InAsTe3 (P21/m), electrons / r2SCAN + SOC (remark: The undoped crystal's own electrons and holes change the coefficient by 10 μV/K or more up to 10¹⁹ per cm³ at 300 K, up to 10²⁰ at 600 K and up to 10²⁰ at 900 K, and the second set's often at heavier doping and lower temperature too. Those values, of which some even have their sign reversed, hang on the overlap, and on giving electrons and holes the same relaxation time. r2SCAN can close a real gap. HSE06 gives these bands a gap of 0.09 eV) / Seebeck coefficient at 900 K (doping 1e+18 per cm³): -71 μV/K / Seebeck coefficient at 900 K (doping 1e+19 per cm³): -75 μV/K / Seebeck coefficient at 900 K (doping 1e+20 per cm³): -105 μV/K / Seebeck coefficient at 900 K (doping 1e+21 per cm³): -74 μV/K